Simulation summary

crystal & space group & system & theory & remark & result \\
\hline
TaFeLaBaO$_6$ & #82 & ε = -2.4% along [100], all other strain components zero & PBEsol+DMFT & - & largest long-lived d-shell local moment in the paramagnetic state 3.799 μ_B; maximum equal-time d-shell moment 3.830 μ_B \\
IrPt2CoAl4 & Cmmm & - & PBEsol+DMFT & - & largest long-lived d-shell local moment in the paramagnetic state 0.239 μ_B; maximum equal-time d-shell moment 1.370 μ_B; quasiparticle mass renormalization 1.260 \\
VSe & P63/mmc & +2% biaxial strain in the (0001) plane & PBEsol+DMFT & not the ground state & largest long-lived d-shell local moment in the paramagnetic state 2.956 μ_B; maximum equal-time d-shell moment 3.101 μ_B \\
Zn$_4$Pd$_3$Mn & #123 & - & PBEsol+DMFT & - & largest long-lived d-shell local moment in the paramagnetic state 2.915 μ_B; maximum equal-time d-shell moment 3.160 μ_B \\
RuGeO4 & Cmmm & - & PBEsol+DMFT & - & largest long-lived d-shell local moment in the paramagnetic state 1.700 μ_B; maximum equal-time d-shell moment 2.059 μ_B \\
B2 TiRu & Pm-3m & - & PBEsol+DMFT & - & largest long-lived d-shell local moment in the paramagnetic state 0.007 μ_B; maximum equal-time d-shell moment 1.559 μ_B; quasiparticle mass renormalization 1.114 \\
CrGa₂O₈Te & Cmmm, #65 & in the unit cell of In₂CrTeO₈ & PBEsol+DMFT & - & largest long-lived d-shell local moment in the paramagnetic state 2.123 μ_B; maximum equal-time d-shell moment 2.445 μ_B \\
Al$_5$Pt$_2$Ti & #10 & - & PBEsol+DMFT & - & largest long-lived d-shell local moment in the paramagnetic state 0.224 μ_B; maximum equal-time d-shell moment 1.619 μ_B; quasiparticle mass renormalization 1.096 \\
Sc2MnVO6 & R3 & - & PBEsol+DMFT & - & largest long-lived d-shell local moment in the paramagnetic state 4.734 μ_B; maximum equal-time d-shell moment 4.763 μ_B \\
Pd$_5$CrTe & #123 & at 8 gigapascals & PBEsol+DMFT & - & largest long-lived d-shell local moment in the paramagnetic state 4.344 μ_B; maximum equal-time d-shell moment 4.430 μ_B \\
ScCr2Si2 & I4/mmm & on the lattice of SmCr2Si2 & PBEsol+DMFT & - & largest long-lived d-shell local moment in the paramagnetic state 1.281 μ_B; maximum equal-time d-shell moment 2.363 μ_B; quasiparticle mass renormalization 2.365 \\
RuC$_4$O$_4$ (ruthenium tetracarbonyl) & #72 & - & PBEsol+DMFT & - & largest long-lived d-shell local moment in the paramagnetic state 0.009 μ_B; maximum equal-time d-shell moment 1.409 μ_B \\
CrNaTe$_2$ & #164 & - & PBEsol+DMFT & - & largest long-lived d-shell local moment in the paramagnetic state 3.338 μ_B; maximum equal-time d-shell moment 3.540 μ_B \\
CuAuPt$_4$Co$_2$ & #99 & ε$_{biax}$ = +3% in the (110) plane & PBEsol+DMFT & - & largest long-lived d-shell local moment in the paramagnetic state 1.534 μ_B; maximum equal-time d-shell moment 1.875 μ_B; quasiparticle mass renormalization 3.122 \\
CsRbCaFeH6 & P3m1 & - & PBEsol+DMFT & - & largest long-lived d-shell local moment in the paramagnetic state 0.000 μ_B; maximum equal-time d-shell moment 1.254 μ_B \\
L21 AlCo$_2$Mn & - & - & PBEsol+DMFT & - & largest long-lived d-shell local moment in the paramagnetic state 3.186 μ_B; maximum equal-time d-shell moment 3.420 μ_B \\